Simulation summary

PBEsol run on α-cristobalite SiO2(101) surface with 4.9 single silanol groups per nm², band of the O-H stretch of weakly hydrogen-bonded OH bonded to Si (the lower in wavenumber of 2 such; 2 modes per cell) at the reacting site before the step O-H* + SiMe2(NMe2)2 → O-SiMe2(NMe2)* + HNMe2, A_cell = 1.6 nm² (remark: not checked against measurements; rough, from few k-points) finished: IR band intensity per simulation cell (sum over both field directions parallel to the surface) = 1100 km/mol
PBEsol run on (0001) surface of β-Si3N4 bearing 6.0 NH2 and 6.0 NH per square nanometer, band of the antisymmetric Si-N stretch of N bonded to Hf and two Si (one mode per cell) at the reacting site before the step N-H* + N-Hf(NH2)3* → (N)2Hf(NH2)2* + NH3 (earlier: HfCl4 binds at N-H and loses Cl as HCl, then NH3 replaces the grafted group's Cl with NH2, releasing HCl (three times)), A_cell = 1.5 nm² (remark: not checked against measurements; rough, from few k-points) finished: IR band intensity per simulation cell (sum over both field directions parallel to the surface) = 850 km/mol
PBEsol run on Si(001)-(2×1) surface terminated with hydrogen except at the reaction site, band of the symmetric Ge-H stretch of GeH3 bonded to Ge (one mode per cell) at the reacting site after the step Ge2H6(g) → Ge2H5* + H* (at the two atoms of one dimer (bare Si and bare Ge)), A_cell = 2.4 nm² (remark: not checked against measurements; the product may have lower forms; rough, from few k-points) finished: IR band intensity per simulation cell (sum over both field directions parallel to the surface) = 100 km/mol